Simulation summary

Within r²SCAN+rVV10, Mo(CO)6 adsorbed on a full inhibitor layer of hexafluoroacetylacetone (enol) (bound by Hhfac → C5HO2F6* + ½ H2; 2.8 per nm²) on bare TiN(100) (1.78 nm² cell) (remark: not checked against measurements; its electronic state is in doubt) is found to have a molecular adsorption energy (negative if bound) of -0.46 eV.
The reaction C6H4N3* + H* → benzotriazole at a full inhibitor layer of benzotriazole (bound by benzotriazole + OH* → C6H4N3* + H2O; 4.2 per nm²) on amorphous HfO2 with 6.7 OH per nm² (1.19 nm² cell) was studied in transition-state theory on r²SCAN+rVV10 (remark: this method missed its lab check on layers' densities and losses; one patch of a glass that a learned potential made), where its log10 of the rate constant of desorption of the gaseous product in s⁻¹ (250 °C) equals 8.5.
Within r²SCAN+rVV10, the reaction Hf(NMe2)4 → C8H23HfN4* + H* (by C-H scission; Hf(NMe2)4 = tetrakis(dimethylamido)hafnium) at a full inhibitor layer of pinacolborane (bound by HBpin → BC6H12O2* + ½ H2; 2.7 per nm²), less one molecule per cell, on pristine W(110) (lateral cell area: 1.48 nm²) is found to have a reacting C-H distance at the transition state of 1.53 Å, a reacting H-W distance at the transition state of 1.87 Å and a reacting C-W distance at the transition state of 2.30 Å.
Tetrakis(dimethylamido)hafnium adsorbed on a full inhibitor layer of (dimethylamino)dimethyl(octyl)silane (bound by SiMe2(nOct)(NMe2) + H* → SiC10H23* + C2H7N; 2.8 per nm²), less one molecule per cell, on a-SiO2 with an OH site density of 4.1 sites/nm² (lateral cell area: 1.45 nm²) was studied in ωB97M-V//r²SCAN+rVV10 (remark: not checked against measurements; a better pose may have been missed; one patch of a glass that a learned potential made; the reference layer relaxed to a lower form; the slab has a lower form), where its molecular adsorption energy (negative if bound) equals -0.99 eV.
Within transition-state theory on rev-vdW-DF2//r²SCAN+rVV10, the reaction HfCp(NMe2)3 → C11H22HfN3* + H* (by C-H scission; HfCp(NMe2)3 = (cyclopentadienyl)tris(dimethylamido)hafnium) at a full inhibitor layer of butyl(dimethylamino)dimethylsilane (bound by SiMe2(nBu)(NMe2) → SiC8H20N* + ½ H2; 1.9 per nm²) on pristine Ru(0001) (1.57 nm² slab cell, gas phase at 10 Pa) (remark: not checked against measurements; a product has no bond to the surface, and might desorb; assumes that the H is carried off; the inhibitors move aside, over an unknown barrier; with estimated vibrations) is found to have a log10 of the net rate per site in s⁻¹, ignoring competing reactions (150 °C) of -14.7, a log10 of the net rate per site in s⁻¹, ignoring competing reactions (250 °C) of -13.3 and a log10 of the net rate per site in s⁻¹, ignoring competing reactions (350 °C) of -12.2.